With r²SCAN, we obtain for Ag2Ge2Sr (space group I4/mmm, tetragonal) a Vzz at the Ge nucleus of 2.88 ×10²¹ V/m², an asymmetry parameter of the electric field gradient at Ge of 0.00, a modulus of the germanium nuclear quadrupole coupling e²Qq/h of 13.6 MHz and a highest pure quadrupole resonance frequency of germanium of 2.27 MHz.
With r²SCAN, we obtain for layered perovskite neodymium dititanate an energy separation between the two highest valence bands of 0.00 eV.
With HSE, we obtain for EuH2O7P2 (space group C2/c, monoclinic) a calculated smallest direct gap of 2.97 eV.
Calculations on C18H26N4NiO4 (space group P-1) with r2SCAN+rVV10 yield an E_form of -0.25 eV per atom.
Calculations on AsGa2Pd8 (space group C2/m, monoclinic) with r²SCAN yield a per-atom electron population of the occupied Pd(4d) states of 9.3, an occupied Pd 4d band center relative to the Fermi level of -2.88 eV, a per-atom electron population of the occupied Ga(4s) states of 1.2, an occupied Ga 4s band center relative to the Fermi level of -7.13 eV, a per-atom electron population of the occupied Ga(4p) states of 2.0 and an occupied Ga 4p band center relative to the Fermi level of -3.82 eV.
Calculations on CaAu4In2Al (space group R-3m) with r²SCAN yield a real part of the dielectric function at 633 nm of -14 and an imaginary part of the dielectric function at 633 nm of 27.
With r²SCAN, we obtain for Ca2CuMg2P3 (space group P6_3/mmc, hexagonal) a ⟨q_Bader⟩(Ca) of 1.45 e, a ⟨q_Bader⟩(Mg) of 1.61 e, a ⟨q_Bader⟩(Cu) of -0.04 e and a ⟨q_Bader⟩(P) of -2.03 e.
Calculations on CsIO6Sr2 (space group R3, rhombohedral) with r²SCAN yield an electron DOS mass mde of 0.65 m_0, an effective conduction band density of states (300 K) of 1.3e+19 cm^-3, an energy difference between the first and second conduction bands of 2.64 eV, a hole effective mass of 10 m_0, a valence band DOS mass of 11 m_0 and a 300 K effective density of valence-band states NV of 8.8e+20 cm^-3.
With r²SCAN, we obtain for IrNi5 (space group P-62m, hexagonal) a modulus of rigidity (G) of 92.6 GPa, a modulus of elasticity of 246 GPa, a Poisson's ratio of 0.33, a calculated density of 11.9 g cm⁻³, a bulk modulus (K) of 241 GPa and a universal anisotropy index A^U of 0.43.
Calculations on Al4Pd5Ta (space group P4/mmm, tetragonal) with r²SCAN yield an unscreened plasma frequency of 6.49 eV, an rms band velocity at the Fermi level of 7.43 ×10⁵ m/s, a ρλ of 9.04 ×10⁻¹⁶ Ω m², a minimum plasma energy ħω_p of 5.50 eV, a largest intraband plasma frequency of 6.93 eV and a ρ0λ along the best axis of 7.79 ×10⁻¹⁶ Ω m².
Calculations on Ga2LaRu (space group P2_1/m, monoclinic) with r²SCAN yield a real part of the dielectric function at 633 nm of 5.7 and an imaginary part of the dielectric function at 633 nm of 26.
Calculations on Fe4P12Yb (space group Im-3, cubic) with r²SCAN yield an ytterbium site moment of 0.32 Bohr magnetons and an iron site moment of 0.35 Bohr magnetons.
Calculations on FeMn3N (space group Pm-3m, cubic) with r²SCAN yield a reflectance at 450 nm of 49 %, a reflectance at 550 nm of 48 %, a reflectance at 633 nm of 49 % and a reflectance at 650 nm of 48 %.
Calculations on C2GaSTa4 (space group P-6m2, hexagonal) with r²SCAN yield a product of resistivity and electron mean free path along the least favourable axis of 58.6 ×10⁻¹⁶ Ω m².
With r²SCAN, we obtain for Co3Fe (space group P-1, triclinic) a ⟨q_Bader⟩(Fe) of 0.23 e and a ⟨q_Bader⟩(Co) of -0.08 e.
Calculations on GeK2O4Sr (space group I-4, tetragonal) with r2SCAN shifted to the HSE06 gap yield a refractive index in the long-wavelength limit of 1.64, an optical dielectric constant of 2.67, a refractive index at a wavelength of 589 nm of 1.66, a Δn (long-wavelength limit) of 0.018, an optical birefringence at 589 nm of 0.017 and a V-number of 43.